Calculated properties

At the DFT (r2SCAN) level, Sc7As3 in P6_3mc shows a volumetric mass density of 4.27 g/cm^3, a formation energy with respect to competing phases of 0 meV/atom, a cohesive energy of the solid of 4.68 eV/atom and a density of states at the Fermi energy of 0.47 per eV per atom. When Sc7As3 (tetragonal, I4/mcm) is measured, the density is 4.31 g/cm³ (X-ray density, X-ray diffraction).
At the DFT (PBE) level, lanthanum digermanide in P-3m1 shows a volumetric mass density of 6.46 g/cm^3, a formation energy with respect to competing phases of 40 meV/atom, a cohesive energy of the solid of 4.55 eV/atom and a density of states at the Fermi energy of 0.70 per eV per atom. In experiments on LaGe2 (α-ThSi2 type, I41/amd), the density is 7.059 g/cm³ (pycnometric).
According to r2SCAN+U, BeTi2O3 in Amm2 (spin-restricted) has a volumetric mass density of 4.50 g/cm^3 and a density of states at the Fermi energy of 0.685 per eV per atom.
At the r2SCAN+rVV10 level, KRu4P4 in Cmmm shows a volumetric mass density of 4.86 g/cm^3, a cohesive energy of the solid of 5.16 eV/atom and a density of states at the Fermi energy of 0.425 per eV per atom.
According to DFT (PBE), CoAsS in Pmn21 has a volumetric mass density of 6.16 g/cm^3, a formation energy with respect to competing phases of -83 meV/atom, a cohesive energy of the solid of 4.14 eV/atom and a density of states at the Fermi energy of 0.08 per eV per atom. In experiments on CoAsS (cobaltite, Pca21), the density is 6.3 g/cm³ (specific gravity).
At the DFT (PBE) level, NaLi3GeO4 in P2_1/m shows a volumetric mass density of 3.10 g/cm^3, a formation energy with respect to competing phases of 20 meV/atom and a cohesive energy of the solid of 4.36 eV/atom.
At the DFT (r2SCAN) level, BaMg2Ge2 in I4/mmm shows a volumetric mass density of 4.45 g/cm^3, a formation energy with respect to competing phases of -13 meV/atom, a cohesive energy of the solid of 3.20 eV/atom and a density of states at the Fermi energy of 0.17 per eV per atom.
At the DFT (r2SCAN) level, Sr2ThTiO6 in P21/c shows a volumetric mass density of 6.36 g/cm^3, a formation energy with respect to competing phases of 125 meV/atom and a cohesive energy of the solid of 6.60 eV/atom.
At the r2SCAN+U level, Fe4F13 in C2/m shows a volumetric mass density of 3.58 g/cm^3 and a formation energy with respect to competing phases of 61 meV/atom.
According to r2SCAN+D4, SiH3I in P2_1/c has a volumetric mass density of 2.67 g/cm^3 and a formation energy with respect to competing phases of -16 meV/atom.
At the r2SCAN+rVV10 level, Li3AgI4 in Pmn21 shows a volumetric mass density of 4.05 g/cm^3, a formation energy with respect to competing phases of 8 meV/atom and a cohesive energy of the solid of 2.81 eV/atom.
At the r2SCAN+rVV10 level, Ac2ZrO4I2 in I4/mmm shows a volumetric mass density of 7.31 g/cm^3, a formation energy with respect to competing phases of 223 meV/atom and a cohesive energy of the solid of 6.22 eV/atom.